Simulation summary

We ran LDA on InAlAsP (Pmm2, no. 25) and found that its average electron effective mass is 0.07 mₑ.
We ran PBE+D3(BJ) on As<sub>2</sub>SSeI<sub>2</sub> (Pmn2<sub>1</sub>, no. 31) and found that its average electron effective mass is 0.23 mₑ.
When Al<sub>4</sub>SbAsBi<sub>2</sub> (P-4m2, no. 115) (1 + 1 superlattice) is calculated with r²SCAN+D3(BJ), the average electron effective mass is 0.08 mₑ.
We ran WC on AlGaB<sub>2</sub>P<sub>4</sub> (P3m1, no. 156) (1 + 1 superlattice) (remark: doubtful: the gap is so narrow that the bands may be inverted) and found that its average electron effective mass is 0.30 mₑ.
When HfZrSnSiO<sub>8</sub> (I-4m2, no. 119) (1 + 1 superlattice) is calculated with PBE, the average electron effective mass is 0.65 mₑ.
We ran PBEsol on B<sub>2</sub>AsSb (R3m, no. 160) and found that its average electron effective mass is 0.30 mₑ.
When CdMgZn2Se2S2 (P3m1) (4 + 4 superlattice) is calculated with PBE+D3(BJ), the average electron effective mass is 0.15 mₑ.
We ran PBE on ordered W<sub>0.5</sub>Mo<sub>0.5</sub>S<sub>2</sub> (P-6m2, no. 187) and found that its average electron effective mass is 0.56 mₑ.